Computed values

We ran optB86b-vdW on trigonal TaNb₂Cr₃N₆ in P31m (remark: doubtful: it includes the strain energy of another functional's geometry) and found that its ΔE_mix vs. P3m1 NbCrN₂ and P3m1 TaCrN₂ is -3.139 meV atom⁻¹.
We ran PET-OMat-S (machine-learned potential) on Nb substituting for Zr in hexagonal Zr₃Ti₂Si₃ in P6₃/mcm (1-in-12 replacement) and found that its substitution energy is 0.41 eV.
We ran rev-vdW-DF2 on Al substituting for Ti in 1T-TiS2 in P-3m1 (1 in 9) and found that its substitution energy is 2.04 eV.
We ran DFT-PBEsol on the (100) surface of LaPtNiSi2 in I4mm (8.3 Å film) and found that its electronic density of states near the Fermi level (within about 0.2 eV) is 0.569 states/eV per atom.
We ran PBE+D3 on trigonal BiTe in P3̄m1 and found that its theoretical highest occupied to lowest unoccupied eigenvalue gap is 0.064 eV.
When cubic LuN in Fm3̄m is calculated with DFT (LDA) (remark: doubtful), the longitudinal sound velocity v_l (polycrystalline) is 5.858 km/s, the speed of sound (shear waves, polycrystal) is 3.621 km/s and the Debye temperature from elastic constants is 510.0 K.
We ran PET-OMat-S (machine-learned potential) on tetragonal CaLaIn₂ in I4/mmm and found that its Hill shear modulus is 21.92 GPa, its Hill Young's modulus E_H is 55.76 GPa, its elastic stiffness coefficient c11 is 70.52 GPa, its elastic stiffness coefficient c12 is 15.20 GPa, its elastic stiffness coefficient c13 is 33.57 GPa and its elastic stiffness coefficient c33 is 62.57 GPa.
When cubic TiCo₂Be in Fm3̄m is calculated with DFT-PBE, the a-axis lattice constant is 5.582 Å.
When the monoclinic Au₂Cu₅ (100) surface in C2/m (8.7 Å thick layer) is calculated with DFT-PBE, the electronic density of states near the Fermi level (within about 0.2 eV) is 0.278 states/eV per atom.
We ran DFT-PBEsol on the (100) surface of KCo2SbAs in I4mm (5.7 Å film) and found that its average distance from each atom to its closest neighbor is 2.499 Å, its separation of the film's two opposite outermost atomic planes is 4.685 Å and its min. internuclear distance is 2.212 Å.
We ran SevenNet-0+D3(BJ) (machine-learned potential) on N substituting for O (site 3 of 3) in monoclinic TiSi₂O₆ in C2 (1-in-24 replacement) and found that its substitution energy is 4.97 eV.
We ran optB86b-vdW on a thin (111)-oriented layer of Au₃Cu (~9 Å thick, outermost Au replaced by Hg) and found that its E_vac − E_F is 4.59 eV.
We ran MACE-MPA-0 (machine-learned potential) on rhombohedral CuZnSTe in R3m and found that its volume is 23.1 Å³ per atom.
We ran DFT (LDA) on neutral B at an interstitial site in tetragonal CsMnSb in P4/nmm (24-atom simulation cell) (remark: doubtful) and found that its net spin magnetisation per cell is 0.005 μ_B and its max. atomic spin moment m_s is 4.230 μ_B.
When orthorhombic HfTiVN₃ in Imm2 is calculated with DFT-r2SCAN, the total magnetic moment per atom is 0.28 μ_B/atom.
When the neutral Zr vacancy in rhombohedral HfZrC₂ in R3̄m (relative to the pure elements, supercell of 28 atoms) is calculated with DFT-PBE (remark: doubtful: it includes the strain energy of another functional's geometry), the E_f is 9.05 eV.
When the (11-20) surface of HgZnBiBr in P3m1 (9.4 Å film) is calculated with PBE+D3(BJ) (remark: doubtful: it includes the strain energy of another functional's geometry), the surface energy is 0.18 J m⁻².
When trigonal TaMo₃S₅Se₃ in P3m1 is calculated with DFT-HSE06, the theoretical highest occupied to lowest unoccupied eigenvalue gap is 0.000 eV.
When the tetragonal scheelite BiVO₄ (001) surface in I4₁/a (5.8 Å thick layer) is calculated with PBE+U (remark: doubtful: it includes the strain energy of another functional's geometry), the surface energy is 0.28 J m⁻².
We ran SevenNet-l3i5 (machine-learned potential) on a neutral In-on-Sb antisite (site 4 of 6) in monoclinic In₅Al₃P₂Sb₆ in Pm (relative to the pure elements, supercell of 32 atoms) and found that its E_f is 0.94 eV.
When the (001) surface of rutile HfO2 in P42/mnm (9.6 Å film) is calculated with CHGNet 0.3.0 (machine-learned potential), the surface energy is 1.40 J m⁻².
When the rhombohedral Fe₂Ni₂AsP (112̄0) surface in R3̄m (3.7 Å thick layer) is calculated with PW91, the total magnetic moment per atom is 0.72 μ_B/atom.
We ran rSCAN on a two-dimensional (2D) nanosheet of TaNb₃Se₈ and found that its theoretical band gap is 0.00 eV.
When P substituting for C in rhombohedral Al₂CS in R3m (-3.6% biaxial strain in the (0001) plane (indexed on the ordered cell), 1 in 7) is calculated with DFT-PBEsol (remark: doubtful: it includes the strain energy of another functional's geometry), the substitution energy is -0.12 eV.
We ran DFT-r2SCAN on the monoclinic Na₂ZnHfO₄ (010) surface in C2/m (7.8 Å thick layer) and found that its electron affinity is 2.17 eV.
When trigonal MgCd₂ZnO₄ in P3m1 is calculated with DFT-PBEsol, the elastic stiffness coefficient c44 is 19.47 GPa.
We ran WC on In substituting for Al in rocksalt AlN (1-in-27 replacement) (remark: doubtful: it includes the strain energy of another functional's geometry) and found that its substitution energy is 4.97 eV.
We ran r²SCAN+D3(BJ) on a neutral Se-on-Sb antisite (site 2 of 4) in monoclinic Sb₆SeTe₈ in Cm (30-atom simulation cell) and found that its theoretical widest band gap in the vicinity of the Fermi level is 0.248 eV and its theoretical highest occupied to lowest unoccupied eigenvalue gap is 0.000 eV.
When trigonal Cd₆SeS₂Te₃ in P31m is calculated with DFT-PBEsol, the crystal density is 5.572 g/cc, the average distance from each atom to its closest neighbor is 2.614 Å, the a-axis lattice constant is 7.585 Å, the c-axis length is 7.180 Å, the mean S–neighbor distance (4 nearest neighbors) is 2.571 Å and the mean Se–neighbor distance (4 nearest neighbors) is 2.683 Å.
When Sc substituting for Ti (site 1 of 2) in orthorhombic Ti₄Si₃Ge in Cmmm (12.5% Sc-doped) is calculated with DFT (LDA), the a-axis lattice constant is 7.317 Å, the cell parameter along the b axis is 8.342 Å, the c-axis length is 3.769 Å, the doped-site bond distance d_avg, averaged over the 12 nearest neighbours is 2.778 Å and the ΔV_atom/V_atom is 1.844 %.
When a neutral Ga-on-P antisite in CuPt-ordered Ga₂PAs (relative to the pure elements, supercell of 28 atoms) is calculated with SevenNet-l3i5 (machine-learned potential), the E_f is 1.46 eV.
We ran DFT-PBE on the CuAl2-type CrSb₂ (101) surface in I4/mcm (10.8 Å thick layer) and found that its theoretical band gap is 0.00 eV. As measured, bulk CrSb2 (Pnnm) has a band gap of 0.16 eV (300 to 550 K, thermal gap, resistivity versus temperature).